Q: What does HSE06@PBE give for the (110) anatase-type ZrO2 surface (5.7 Å film)?
A: The E_vac − E_CBM is 2.13 eV.
In the lab, ZrO2 (phase not stated) shows an electron affinity of 2.5 eV.

Task: estimate the PBE+D3 result for the (11-20) In3GaP4 surface in R3m (4.1 Å film).
Answer: E_vac − E_CBM 3.43 eV

Q: What does PBE+D3(BJ) give for a two-dimensional crystal of rhombohedral Bi2Se3 (1 layer)?
A: The E_vac − E_CBM is 4.98 eV.

Task: estimate the HSE06@PBE result for a two-dimensional crystal of Bi2Sb2SeTe5 in Pm (2 layers) (remark: doubtful).
Answer: E_vac − E_CBM 4.41 eV